{"formula": "Co₄PdNi", "sg": "P6̄m2, no. 187", "xc": "PET-OMat-S (machine-learned potential)", "softest optical mode frequency at q = 0 (negative if unstable) [1/cm]": 71.05}
{"formula": "W3B2", "sg": "P4/mbm", "xc": "PET-MAD-S 1.6 (machine-learned potential)", "softest optical mode frequency at q = 0 (negative if unstable) [1/cm]": 104.9}
{"formula": "Sc₅SiTe₄", "sg": "I4/m, no. 87", "xc": "PBEsol", "softest optical mode frequency at q = 0 (negative if unstable) [1/cm]": 60.64}
{"formula": "Au₆In₃Sb₂", "sg": "P2₁/c, no. 14", "xc": "PET-OMat-S (machine-learned potential)", "softest optical mode frequency at q = 0 (negative if unstable) [1/cm]": 14.42}
{"formula": "LiScAuAl", "sg": "F4̄3m, no. 216", "xc": "PET-OMat-S (machine-learned potential)", "softest optical mode frequency at q = 0 (negative if unstable) [1/cm]": 167.2}
{"formula": "Fr₂TaCl₆", "sg": "Fm3̄m, no. 225", "xc": "PBEsol", "softest optical mode frequency at q = 0 (negative if unstable) [1/cm]": 37.96}
{"formula": "Re₂SeTe₃", "sg": "P1̄, no. 2", "xc": "SevenNet-0+D3(BJ) (machine-learned potential)", "softest optical mode frequency at q = 0 (negative if unstable) [1/cm]": 28.47}
{"formula": "IrPtGe₄", "sg": "I4₁/amd, no. 141", "xc": "PBEsol", "softest optical mode frequency at q = 0 (negative if unstable) [1/cm]": 88.99}
{"formula": "TiMoSi", "sg": "Pnma, no. 62", "xc": "PBEsol", "softest optical mode frequency at q = 0 (negative if unstable) [1/cm]": 128.4}
{"formula": "Mg₃Sc₄Cu", "sg": "P4/mmm, no. 123", "xc": "PBEsol", "softest optical mode frequency at q = 0 (negative if unstable) [1/cm]": 70.08}
{"formula": "Sb6SSe3Te5", "sg": "Cm", "xc": "SevenNet-0+D3(BJ) (machine-learned potential)", "softest optical mode frequency at q = 0 (negative if unstable) [1/cm]": 31.62}
{"formula": "ScIrCoSn", "sg": "F4̄3m, no. 216", "xc": "PBEsol", "softest optical mode frequency at q = 0 (negative if unstable) [1/cm]": 148.0}
{"formula": "ZrNb₄Mn₅", "sg": "P4/mmm, no. 123", "xc": "PBEsol", "softest optical mode frequency at q = 0 (negative if unstable) [1/cm]": 54.67}
{"formula": "WIr₂In", "sg": "P4/mmm, no. 123", "xc": "PBEsol", "softest optical mode frequency at q = 0 (negative if unstable) [1/cm]": 99.11}
{"formula": "Mn₅Fe₂", "sg": "C2/c, no. 15", "xc": "MEAM (force field)", "softest optical mode frequency at q = 0 (negative if unstable) [1/cm]": 106.0}
{"formula": "Nb₂CSb", "sg": "R3̄m, no. 166", "xc": "PET-MAD-S 1.6 (machine-learned potential)", "softest optical mode frequency at q = 0 (negative if unstable) [1/cm]": 98.05}
{"formula": "Hf₂TaNi", "sg": "P4/mmm, no. 123", "xc": "PET-OMat-S (machine-learned potential)", "softest optical mode frequency at q = 0 (negative if unstable) [1/cm]": 88.40}
{"formula": "IrIn₃", "sg": "Cmcm, no. 63", "xc": "PET-OMAD-S (machine-learned potential)", "softest optical mode frequency at q = 0 (negative if unstable) [1/cm]": 62.21}
{"formula": "ScZrIn", "sg": "I4mm, no. 107", "xc": "PBEsol", "softest optical mode frequency at q = 0 (negative if unstable) [1/cm]": 129.2}
{"formula": "LaNiCu2", "sg": "R3m", "xc": "PET-OMat-S (machine-learned potential)", "softest optical mode frequency at q = 0 (negative if unstable) [1/cm]": 72.72}
{"formula": "Nb₂V₃Mo₂", "sg": "R3̄m, no. 166", "xc": "SevenNet-0 (machine-learned potential)", "softest optical mode frequency at q = 0 (negative if unstable) [1/cm]": 82.45}
{"formula": "Hg₄ZnSe₂Te₃", "sg": "R3m, no. 160", "xc": "PET-MAD-S 1.6 (machine-learned potential)", "softest optical mode frequency at q = 0 (negative if unstable) [1/cm]": 17.03}
{"formula": "FeCo2Al8", "sg": "Immm", "xc": "MACE-MPA-0 (machine-learned potential)", "remark": "not the ground state", "softest optical mode frequency at q = 0 (negative if unstable) [1/cm]": 95.11}
{"formula": "Y2SSe2", "sg": "Immm", "xc": "PET-OMat-S (machine-learned potential)", "softest optical mode frequency at q = 0 (negative if unstable) [1/cm]": 84.20}
{"formula": "PtPd2Au", "sg": "C2/m", "xc": "EAM (force field)", "softest optical mode frequency at q = 0 (negative if unstable) [1/cm]": 42.82}
{"formula": "YAlN₂", "sg": "Pna2₁, no. 33", "xc": "PBEsol", "softest optical mode frequency at q = 0 (negative if unstable) [1/cm]": 106.5}
{"formula": "Ti2Ru3Ga", "sg": "P-3m1", "xc": "MACE-MPA-0 (machine-learned potential)", "softest optical mode frequency at q = 0 (negative if unstable) [1/cm]": 106.7}
{"formula": "Ba2AgIn2", "sg": "C2/m", "xc": "PET-OMAD-S (machine-learned potential)", "softest optical mode frequency at q = 0 (negative if unstable) [1/cm]": 40.08}
{"formula": "FeCoPt", "sg": "P6̄m2, no. 187", "xc": "EAM (force field)", "softest optical mode frequency at q = 0 (negative if unstable) [1/cm]": -137.0}
{"formula": "HgGa4Sb4Te", "sg": "R3m", "xc": "SevenNet-l3i5 (machine-learned potential)", "softest optical mode frequency at q = 0 (negative if unstable) [1/cm]": 20.37}
{"formula": "Rb₄BeP₂", "sg": "R3̄m, no. 166", "xc": "PET-MAD-S 1.6 (machine-learned potential)", "softest optical mode frequency at q = 0 (negative if unstable) [1/cm]": 42.32}
{"formula": "Pd3Ag4", "sg": "Immm", "xc": "EAM (force field)", "softest optical mode frequency at q = 0 (negative if unstable) [1/cm]": 46.05}